DFT results

orthorhombic AlTaO4(010)/tetragonal MgF2(100) interface, fit 2 by r2SCAN+rVV10 => work of separation 0.948 J/m², shortest distance across 1.81 Å, interface dipole -0.667 eV
α-Al(111)/hexagonal Ba4Ta2O9(0001) interface by r2SCAN+rVV10 (remark: this method failed a lab check: work of separation) => work of separation 0.225 J/m²
Fm-3m NaCl(110) on I-42d CuGaS2(101) by r2SCAN+rVV10 => work of separation 0.410 J/m², shortest distance across 2.26 Å, interface dipole -2.19 eV
tetragonal AlInP2(001) [zincblende (100)]/orthorhombic FeP2(101) interface by r2SCAN+rVV10 => work of separation 1.53 J/m², shortest distance across 2.29 Å, interface dipole -1.08 eV
Fm-3m Pt(111) on P4/nmm Ta2Se(001), fit 2 by r2SCAN+rVV10 => work of separation 1.38 J/m², shortest distance across 2.51 Å, contact potential 2.02 eV
antifluorite Na2Te(110)/TiO2(101) (I4_1/amd) interface by r2SCAN+rVV10 => work of separation 0.698 J/m², shortest distance across 2.22 Å, interface dipole -0.719 eV
tetragonal AgGaSe2(101)/tetragonal TlSe(100) interface by r2SCAN+rVV10 => work of separation 0.458 J/m², shortest distance across 2.41 Å, interface dipole -0.343 eV
Zn(0001) coating on Al-ended 211 MAX-type Ti2AlC(0001) by r2SCAN+rVV10 => work of separation 1.73 J/m², contact angle 0 degrees, spacing 2.29 Å
Pm-3n Nb3Au(111) on P63mc ZnS(0001)A [4H polytype] by r2SCAN+rVV10 (remark: this method failed a lab check: work of separation) => work of separation 2.66 J/m²
rock-salt MgO(100)/cubic PbTe(100) interface by r2SCAN+rVV10 => work of separation 0.406 J/m², shortest distance across 3.27 Å, interface dipole -0.431 eV
P63/mmc MoS2(0001) on I-43m Li3NbO4(110) by r2SCAN+rVV10 => work of separation 0.291 J/m², shortest distance across 2.75 Å, interface dipole 0.0687 eV
rhombohedral GaF3(01-12)/rhombohedral IrF3(01-12) interface by r2SCAN+rVV10 => work of separation 2.20 J/m², shortest distance across 1.89 Å, interface dipole 0.505 eV